Within PET-OMat-S (machine-learned potential), CoNi8 (space group I4/mmm) is found to have a bulk modulus B of 201 GPa.

InGaP2 (space group P3m1) (at 1 GPa) was studied in DD-r2SCANH, where its calculated bandgap energy equals 1.5 eV. As measured, Ga0.5In0.5P (alloy, F-43m) at ambient pressure has a band gap of 1.9 eV (298 K, direct, random alloy (disordered Ga/In)).

K2Tl3InBr6 (space group No. 5) (+0.5% biaxial strain in the (001) plane) was studied in DFT (r2SCAN), where its a-axis lattice constant equals 8.173 angstrom, its b equals 14.24 angstrom, its lattice constant c equals 8.085 angstrom, its density ρ equals 4.821 g/cc, its ⟨dNN⟩ equals 3.304 angstrom and its shortest Br nearest-neighbour distance equals 3.288 angstrom.

Within hybrid DFT (HSE06), Cs6B2AsP3 (space group P1) is found to have a calculated bandgap energy of 2.3 eV.